DFT results

Within optB88-vdW//rev-vdW-DF2, CH2N* dissociation to CH2* and N* on β-Mo2N(001) (Mo/N termination) (remark: the same calculation in rev-vdW-DF2 missed its lab check) is found to have an activation barrier from the adsorbed reactant of 1.24 eV.

the reaction Ta(CH3)3Cl* → Ta(CH3)2Cl* + CH3* on Al-terminated Al3Ta(110) was studied in r2SCAN+rVV10//rev-vdW-DF2 (remark: the same calculation in rev-vdW-DF2 missed its lab check), where its activation barrier from the adsorbed reactant equals 0.72 eV.

Within r2SCAN+rVV10//rev-vdW-DF2, *CH3N(CH)CH2 → *CH3N(C)CH2 + *H over Mo(110) (remark: the same calculation in rev-vdW-DF2 missed its lab check) is found to have an activation barrier from the adsorbed reactant of 0.56 eV.

Within optB88-vdW//rev-vdW-DF2, the reaction Rh(hfac)* → Rh* + hfac* on Rh(211) (hfac: hexafluoroacetylacetonate) (remark: the same calculation in rev-vdW-DF2 missed its lab check; the barrier may be too low, as DFT didn't follow the whole path; the saddle is mainly another motion than the bond's breaking) is found to have an activation barrier from the adsorbed reactant of 0.70 eV.

Within rev-vdW-DF2, the reaction CH2CNCH2* → CH2NCCH* + H* on Ni/Si-terminated NiSi(111) (remark: this method missed its lab check; the surface itself rearranges) is found to have an activation barrier from the adsorbed reactant of 0.96 eV.

Within optB88-vdW//rev-vdW-DF2, the reaction Al(C2H5)(acac)* → Al(acac)* + C2H5* on Al/Ir-terminated IrAl(110) (acac: acetylacetonate) (remark: the same calculation in rev-vdW-DF2 missed its lab check) is found to have an activation barrier from the adsorbed reactant of 0.84 eV.

Within optB88-vdW//rev-vdW-DF2, *CF2 → *CF + *F over Ir(211) (remark: the same calculation in rev-vdW-DF2 missed its lab check) is found to have an activation barrier from the adsorbed reactant of 0.66 eV.

Within rev-vdW-DF2, CH2C(O)CHC(C)O(a) → CH2C(CH)O(a) + CCO(a) on the ruthenium (10-11) surface (remark: this method missed its lab check) is found to have an activation barrier from the adsorbed reactant of 1.10 eV.

Within r2SCAN+rVV10//rev-vdW-DF2, scission of surface-bound CH2CN into surface-bound CH2 and CN on the Co/Si termination of CoSi(100) (remark: the same calculation in rev-vdW-DF2 missed its lab check; the slab's lower magnetic state isn't used) is found to have an activation barrier from the adsorbed reactant of 0.83 eV.

scission of CH3CH* into CH3C* and H* on γ-TiAl(110) terminated by Al was studied in r2SCAN+rVV10//rev-vdW-DF2 (remark: the same calculation in rev-vdW-DF2 missed its lab check; the slab's lower magnetic state isn't used), where its activation barrier from the adsorbed reactant equals 0.43 eV.

SiHCH3(ads) → CH3(ads) + SiH(ads) on NbSi2(10-12) with Si termination was studied in optB88-vdW//rev-vdW-DF2 (remark: the same calculation in rev-vdW-DF2 missed its lab check), where its activation barrier from the adsorbed reactant equals 1.13 eV.

Within r2SCAN+rVV10//rev-vdW-DF2, the reaction (MeCp)* → cyclo[C(CH2)CHCHCHCH]* + H* on Al/Sc-terminated Al3Sc(111) (remark: the same calculation in rev-vdW-DF2 missed its lab check) is found to have an activation barrier from the adsorbed reactant of 1.33 eV.

Si3H8_ads → SiH3SiHSiH3_ads + H_ads on silicon-terminated TiSi2(111) with the C54 structure was studied in r2SCAN+rVV10//rev-vdW-DF2 (remark: the same calculation in rev-vdW-DF2 missed its lab check; it probably has a faster way to split), where its activation barrier from the adsorbed reactant equals 0.06 eV and its energy of the transition state relative to the gas-phase reactant equals -0.76 eV.

*CH3CHOH → *CH2CHOH + *H over Ni(111) was studied in optB88-vdW//rev-vdW-DF2 (remark: the same calculation in rev-vdW-DF2 missed its lab check), where its activation barrier from the adsorbed reactant equals 0.63 eV.

*W(C2H5)F3 → *W(C2H5)F2 + *F over W(110) was studied in RPBE//rev-vdW-DF2, where its activation barrier from the adsorbed reactant equals 0.73 eV.

Within rev-vdW-DF2, the reaction CH3C(N)NC(CH)O* → CH3C(N)N* + CHCO* on Cu(111) (remark: this method missed its lab check) is found to have an activation barrier from the adsorbed reactant of 1.02 eV.

Within r2SCAN+rVV10//rev-vdW-DF2, the reaction HCO* → CO* + H* on N-terminated ε-TaN(10-11) (remark: the same calculation in rev-vdW-DF2 missed its lab check; the saddle has no imaginary mode on a rigid slab; the barrier may be too low, as DFT didn't follow the whole path) is found to have an activation barrier from the adsorbed reactant of 1.67 eV.

CHCHC(ads) → CHC(ads) + CH(ads) on TaSi2(10-12) with Si termination was studied in r2SCAN+rVV10//rev-vdW-DF2 (remark: the same calculation in rev-vdW-DF2 missed its lab check; the surface itself rearranges; a much lower path may exist), where its activation barrier from the adsorbed reactant equals 1.99 eV.

Within RPBE//rev-vdW-DF2, the reaction Ti(N(CH3)2)2Cp(NH)* → Ti(N(CH3)2)2(Cp)* + NH* on N/Ti-terminated TiN(100) (remark: only an estimate, as no saddle converged) is found to have an activation barrier from the adsorbed reactant of 1.70 eV.

Within optB88-vdW//rev-vdW-DF2, HCO(ads) → CH(ads) + O(ads) on Si-terminated RhSi(011) (MnP type, axes b < a < c) (remark: the same calculation in rev-vdW-DF2 missed its lab check) is found to have an activation barrier from the adsorbed reactant of 1.17 eV.

Within r2SCAN+rVV10//rev-vdW-DF2, *CH3CHCH → *CH3CHC + *H over Co(0001) (remark: the same calculation in rev-vdW-DF2 missed its lab check) is found to have an activation barrier from the adsorbed reactant of 0.41 eV.

Within r2SCAN+rVV10//rev-vdW-DF2, the reaction CN* → C* + N* on Hf/N-terminated HfN(100) (remark: the same calculation in rev-vdW-DF2 missed its lab check; the program warned about an electronic state; a much lower path may exist) is found to have an activation barrier from the adsorbed reactant of 3.37 eV.

Within RPBE//rev-vdW-DF2, the splitting of adsorbed CNH2 into adsorbed CNH and one hydrogen adatom on the silicon-terminated (210) face of TiSi (axis lengths b < c < a) is found to have an activation barrier from the adsorbed reactant of 1.15 eV.

the reaction CH3OH* → CH3* + OH* on Al-terminated RuAl(100) was studied in optB88-vdW//rev-vdW-DF2 (remark: the same calculation in rev-vdW-DF2 missed its lab check; a structure isn't fully relaxed), where its activation barrier from the adsorbed reactant equals 0.80 eV and its energy of the transition state relative to the gas-phase reactant equals 0.00 eV.

SiICH2CHCH2* → CH2CHCH2* + SiI* on Si-terminated IrSi(011) (lattice parameters b < a < c) was studied in optB88-vdW//rev-vdW-DF2 (remark: the same calculation in rev-vdW-DF2 missed its lab check), where its activation barrier from the adsorbed reactant equals 0.92 eV.

Within optB88-vdW//rev-vdW-DF2, θ-CuAl2(001), Al-terminated: cyclo[CH2CH2CH2CH2CH2]* → cyclo[CH2CH2CH2CH2CH]* + H* (remark: the same calculation in rev-vdW-DF2 missed its lab check) is found to have an activation barrier from the adsorbed reactant of 1.34 eV and an energy of the transition state relative to the gas-phase reactant of 0.87 eV.

Within optB88-vdW//rev-vdW-DF2, CHNH2(ads) → NH2(ads) + CH(ads) on NiSi2(111) with Si termination (remark: the same calculation in rev-vdW-DF2 missed its lab check) is found to have an activation barrier from the adsorbed reactant of 1.09 eV.

Within rev-vdW-DF2, *CH3CH(CH3)NCHCH3 → *CH3CH(CH3)NCCH3 + *H on CoSi2(111) (Si-terminated) (remark: this method missed its lab check; the barrier may be too low, as DFT didn't follow the whole path) is found to have an activation barrier from the adsorbed reactant of 0.53 eV and an energy of the transition state relative to the gas-phase reactant of -0.73 eV.

H loss from SiHI2* to give SiI2* and H* on the Si-terminated (10-11) facet of hexagonal-phase MoSi2 was studied in optB88-vdW//rev-vdW-DF2 (remark: the same calculation in rev-vdW-DF2 missed its lab check; the surface itself rearranges; an adsorbate has partly split; the saddle has no imaginary mode on a rigid slab; the barrier may be too low, as DFT didn't follow the whole path), where its activation barrier from the adsorbed reactant equals 0.20 eV.

the reaction Si3H8* → SiH3SiHSiH3* + H* on Si-terminated Mo3Si(110) was studied in rev-vdW-DF2 (remark: this method missed its lab check; it probably has a faster way to split), where its activation barrier from the adsorbed reactant equals 0.43 eV and its energy of the transition state relative to the gas-phase reactant equals -1.73 eV.